First-principles data

Crystal & Symmetry & System & Functional & Remark & ΔE relative to the P4/mmm ordered structure (33% unlike pairs) [meV/atom] \\
\hline
tetragonal BaSrHf2O6 & P4/mmm & P4/mmm chemical order, 67% hetero-pairs & MACE-MPA-0 (machine-learned potential) & - & 1.819 \\
tetragonal ScBa2BiO6 & P4/mmm & P4/mmm chemical order, 67% hetero-pairs & LDA & doubtful: it includes the strain energy of another functional's geometry & -26.95 \\